Ta11PtSi24(110) (C2, no. 5) | DFT (r2SCAN) | surface formation energy: 1.92 J m-2
CaY15Si16 (Cmm2) | DFT (r2SCAN) | formation energy per atom: -0.88 eV atom⁻¹
Fe6Ga2Al(10-10) (P-3m1, no. 164) | DFT (r2SCAN) | electron work function: 4.50 eV
GdV2O4(001) (Fddd, no. 70) | r2SCAN+U+rVV10 (remark: may be polar) | surface formation energy: 1.79 J m-2
UNiZn(0001) (P-62m, no. 189), slab: large | DFT (r2SCAN) | sulfur adsorption energy calculated with the r²SCAN functional: -3.37 eV
ScGa(BO3)2 (R-3, no. 148) | hybrid DFT (HSE06) | calculated minimum direct band gap: 6.68 eV
In8(BF6)(AsF6)7 (R-3) | HISS | calculated HISS band gap: 0.00 eV
Ni3Sn-type ZrNi3, interstitial helium | DFT (r2SCAN) | He–host binding energy for a single guest atom: -4.06 eV | relaxation volume Ω_rel of an interstitial helium atom: 7.5 Å³ | change in total magnetization of the cell upon insertion of one He atom: 0.00 μ_B
SrCeN2 (R-3m, no. 166) | r2SCAN+rVV10 | minimum energy separation to the next conduction band for states near the CBM: 0.23 eV | minimum directional electron effective mass: 3.84 m₀ | m*_e along the heaviest axis: 9.13 m₀ | magnitude of the exchange splitting of the conduction band edge: 0.00 eV | vertical energy gap from the conduction band edge to the next band up: 0.43 eV | minimum splitting between the top two valence bands near the VBM: 0.01 eV
GdNiGa4 (Cmcm, no. 63) | DFT (r2SCAN) | calculated density: 8.06 g cm⁻³ | energy above the convex hull of competing phases: 11 meV/atom | cohesive energy: 3.89 eV atom⁻¹ | density of states at the Fermi level: 0.31 per eV per atom
CsMn4Cl9(110) (I41/a, no. 88) | the study of adsorption in HSE06+D4 (starting from r2SCAN's structures) | CO adsorption energy (HSE06+D4): -0.39 eV
La4Bi2Te (P4/mmm, no. 123) | r2SCAN+rVV10 | formation energy per atom: -1.11 eV atom⁻¹
potassium trithiotellurite (P21/c, no. 14) | r2SCAN+rVV10, from the elastic constants | polycrystalline longitudinal sound velocity: 3.16 km s⁻¹ | polycrystalline transverse sound velocity: 1.81 km s⁻¹ | elastic Debye temperature: 186 K
Dy2Co2Ga (Immm, no. 71) | revTPSS | formation energy per atom: -0.39 eV atom⁻¹
boron antimonide (F-43m, no. 216), spin polarization neglected | r2SCAN+rVV10 | volume per atom: 17.9 Å3/atom
Y2TeSe (R3m) | DFT (r2SCAN) | shear modulus μ: 42 GPa | modulus of elasticity in tension: 107 GPa